Simulation summary

Q: What does DFT (r2SCAN) give for ZrNb2Si (Cmcm)?
A: The nearest-neighbour Nb–Si distance is 2.61 angstrom and the nearest-neighbour Zr–Si distance is 2.80 angstrom.

Q: What does DFT (r2SCAN) give for Ca2AlTiO6 (P21/c)?
A: The nearest-neighbour Al–O distance is 1.88 angstrom, the nearest-neighbour Ti–O distance is 1.94 angstrom and the nearest-neighbour Ca–O distance is 2.41 angstrom.

Task: estimate the r2SCAN+rVV10 result for KTlSiTe2Se (C2/m).
Answer: nearest-neighbour Si–Se distance 2.23 angstrom, nearest-neighbour Si–Te distance 2.49 angstrom, nearest-neighbour Tl–Se distance 3.14 angstrom and nearest-neighbour K–Se distance 3.32 angstrom

Task: estimate the DFT (r2SCAN) result for Rh2SbO6 (P42/mnm).
Answer: nearest-neighbour Rh–O distance 1.98 angstrom and nearest-neighbour Sb–O distance 1.99 angstrom

Task: estimate the DFT (r2SCAN) result for LaZn3As3 (Pnma).
Answer: nearest-neighbour Zn–As distance 2.46 angstrom and nearest-neighbour La–As distance 3.06 angstrom

Task: estimate the DFT (r2SCAN) result for LaNi2Pt3 (P6/mmm).
Answer: nearest-neighbour Ni–Pt distance 2.55 angstrom and nearest-neighbour La–Ni distance 3.10 angstrom

Q: What does DFT (r2SCAN) give for BaPtZn2Sn (I4mm)?
A: The nearest-neighbour Pt–Zn distance is 2.60 angstrom, the nearest-neighbour Pt–Sn distance is 2.68 angstrom and the nearest-neighbour Ba–Zn distance is 3.46 angstrom.

Q: What does DFT (r2SCAN) give for Sc2Se3 (Immm)?
A: The nearest-neighbour Sc–Se distance is 2.68 angstrom.

Task: estimate the DFT (r2SCAN) result for Cu6TiNbS8 (P-4m2).
Answer: nearest-neighbour Ti–S distance 2.26 angstrom, nearest-neighbour Nb–S distance 2.30 angstrom and nearest-neighbour Cu–S distance 2.33 angstrom

Task: estimate the DFT (r2SCAN) result for Nb3Be3Ga2 (Cmcm).
Answer: d_NN(Be–Be) 2.07 angstrom, nearest-neighbour Be–Ga distance 2.27 angstrom and nearest-neighbour Nb–Be distance 2.56 angstrom

Q: What does DFT (r2SCAN) give for LaTaN2 (Pnma)?
A: The nearest-neighbour Ta–N distance is 2.12 angstrom and the nearest-neighbour La–N distance is 2.56 angstrom.

Q: What does DFT (r2SCAN) give for YHfGe (I4/mmm)?
A: The nearest-neighbour Hf–Ge distance is 2.88 angstrom and the nearest-neighbour Y–Ge distance is 3.05 angstrom.